{"compound": "BaSrLuFeO6", "space_group": "F-43m", "method": "WC", "electron effective mass m* [m_0]": 0.65}